[OFR2] Sr2Ag4Zn3In (P-4m2), neutral Zn-on-Ag antisite (site 2 of 3), 30-atom cell: DOS near E_F (about ±0.4 eV) = 0.476 states/eV per atom
[r2SCAN] Sr5Ge2Si (I4/mcm), Pb substituting for Si, 1 in 4: cell parameter a = 8.186 Å, lattice constant c = 15.87 Å, average of the 8 shortest interatomic distances from the doping site = 3.583 Å, volume change per atom = 1.624 %